Computed values

- Ba8La (I4/mmm): WC N(E) within ~0.2 eV of E_F 1.350 states/eV per atom
- Ba3W2O9 (R-3c), As_W, substitution level 1/4: r2SCANh calculated widest band gap in the vicinity of the Fermi level 3.951 eV, calculated highest occupied to lowest unoccupied eigenvalue gap 0.856 eV, total spin magnetic moment of the cell 1 μB, largest local spin magnetic moment μ_spin 0.243 μB
- LaNi3PtGa6 (Amm2): DFT (r2SCAN) E_form -0.57 eV/atom
- CoAlF6 (R-3), (10-10) surface, 7.2 Å film: r2SCAN+rVV10 calculated electronic band gap 0.68 eV
- Hf2Pd9Bi (P4/mmm), V_Pd[0] (site 4 of 4), supercell size: 24 atoms: DFT (r2SCAN) N(E) within ~0.4 eV of E_F 0.340 states/eV per atom
- Pb2UCoO6 (Fm-3m): CHGNet 0.3.0 (machine-learned potential) maximum zone-centre phonon frequency ω_max of the modelled cell 761.0 1/cm
- TaIr2Ga, (100) film, about 8 Å thick ({110} on the underlying tetragonal axes), with In for the outermost Ga: DFT-PBEsol average nearest-neighbour interatomic distance 2.686 Å, out-of-plane distance between the outermost atoms 7.072 Å, nearest-neighbor distance between a substituted site and the rest of the film 2.865 Å
- Ti6TaMoCu4 (I4/mmm): DFT (LDA) N(E) within ~0.4 eV of E_F 1.228 states/eV per atom